1. Sn2PtLa2(010) slab (C2/m), film 4.6 angstroms in thickness: DFT-PBEsol computed band gap 0.0 eV
2. AlGaP2(11-20) slab (R-3m), film 9.6 angstroms in thickness: HSE03 ionization potential 5.5 eV
3. Pt7Pd5La2Sb2 (Fmm2): PET-MAD-S 1.6 (machine-learned potential) formation energy -0.6 eV per atom
4. Ti2Ni2AlBi (I-42d), (110) surface, 4.1 Å film: DFT-r2SCAN surface energy 1.7 J/m²
5. InTe (indium(II) telluride) (Fm-3m), Sr-on-In substitution (Sr(In)), substituted fraction x = 1/16: DFT-r2SCAN substitution energy -2.5 eV
6. Pd2Ca5(001) slab (C2/c), film 7.6 angstroms in thickness: r2SCAN+D3(BJ)-ATM density of states within about 0.2 eV of the Fermi level 0.575 states/eV per atom
7. LaIrAl6 (P4/mmm), Ba substituting for La, 1 in 4: optB88-vdW density of states within about 0.4 eV of the Fermi level 0.337 states/eV per atom
8. Al3PdCo2Zr3(10-10) slab (P-62m), film 18.0 angstroms in thickness: DFT-HSE06 computed band gap 0.0 eV
9. NiSrF6(11-20) slab (R-3m), film 10.7 angstroms in thickness: DFT-PBEsol ionization potential 8.6 eV
10. VNbTa2N4 (P-6m2), Mn-on-vanadium substitution (Mn(V)), substituted fraction x = 1/4: r2SCAN+rVV10 (remark: doubtful) substitution energy 2.1 eV
11. In3AlN2As2 (Cm), (010) surface, 3.6 Å film: PET-MAD-S 1.6 (machine-learned potential) surface energy 0.4 J/m²
12. stishovite (SiO2) (P42/mnm), (100) surface, 6.3 Å film: DFT-r2SCAN surface energy 1.4 J/m² [observed: SiO2 (amorphous): mean surface energy = 0.26 J/m² (siloxane (Si-O-Si) surface)]